α-cristobalite SiO2(101) with 4.9 single silanols per nm², band of the O-H stretch of hydrogen-bonded OH bonded to Si (one mode per cell) at the reacting site after the step B-O-H* + HfCl4 → B-O-HfCl3* + HCl (earlier: BCl3 binds at O-H and loses Cl as HCl, then H2O replaces the grafted group's Cl with OH, releasing HCl (twice)), 1.6 nm² cell
functional: rev-vdW-DF2
remark: not checked against measurements; the product may have lower forms
surface-normal component of the infrared intensity per cell: 220 km/mol

pristine Rh(111) slab, band of the symmetric Rh-N stretch of NH2 bonded to two Rh (2 modes per cell) at the reacting site after the step N2H4 → NH2* + NH2* (N2H4 dissociates at its N-N bond), 1.0 nm² surface cell
functional: rev-vdW-DF2
remark: not checked against measurements; the product may have lower forms
surface-normal component of the infrared intensity per cell: 0.5 km/mol

hydroxylated α-Al2O3(0001) with a bridging OH density of 15.3 nm⁻², band of the Al-O stretch of OH bonded to two Al and Hf (mixed with the C-C stretch of CH3 bonded to C; one mode per cell) at the reacting site after the step O-H* + Hf(MeCp)2Me(OMe) → O-Hf(MeCp)2(OMe)* + CH4, 1.4 nm² surface cell
functional: rev-vdW-DF2
remark: not checked against measurements; the product may have lower forms
surface-normal component of the infrared intensity per cell: 2.6 km/mol

a-Si3N4 surface (4.3 NH2 nm⁻², 4.3 NH nm⁻²), band of the rock of NH2 bonded to Si (mixed with the wag of NH2 bonded to Hf and Si; the higher in wavenumber of 2 such; one mode per cell) at the reacting site after the step N-H* + HfCl4 → N-HfCl3* + HCl, 1.2 nm² surface cell
functional: r2SCAN+rVV10
remark: not checked against measurements; one small patch, and a learned potential made the glass; the product may have lower forms
surface-normal component of the infrared intensity per cell: 6.6 km/mol

bare Ir(111), band of the bend of IrH bonded to 9 Ir (the lower in wavenumber of 2 such; one mode per cell) at the reacting site before the step Br* + H* → HBr (earlier: HBr dissociates at a bond to H), 1.0 nm² cell
functional: r2SCAN+rVV10
remark: not checked against measurements
surface-normal component of the infrared intensity per cell: 0.0 km/mol

hydroxylated MgO(111) surface (13.1 bridging OH/nm²), band of the bend of OH bonded to three Mg (the highest in wavenumber of 4 such; one mode per cell) at the reacting site after the step O-H* + Hf(NMe2)4 → O-Hf(NMe2)3* + HNMe2, 0.9 nm² surface cell
functional: r2SCAN+rVV10
remark: not checked against measurements; the product may have lower forms
surface-normal component of the infrared intensity per cell: 12 km/mol

AlN(10-10), with one NH2 on each top Al and one H on each top N, band of the bend of NH bonded to three Al (mixed with the Mo-O stretch of O bonded to Mo; the lower in wavenumber of 2 such; one mode per cell) at the reacting site after the step N-H* + MoO2Cl2 → N-MoO2Cl* + HCl, 0.9 nm² cell
functional: r2SCAN+rVV10
remark: not checked against measurements; the product may have lower forms
surface-normal component of the infrared intensity per cell: 11 km/mol

pristine Ru(0001) slab, band of the bend of CH bonded to two C and N (mixed with the rock of CH3 bonded to C; the lower in wavenumber of 2 such; 2 modes per cell) at the reacting site after the step SiH3(NiPr2) → SiH3* + NiPr2*, 1.0 nm² surface cell
functional: GGA-PBEsol
remark: not checked against measurements; the product may have lower forms
surface-normal component of the infrared intensity per cell: 0.1 km/mol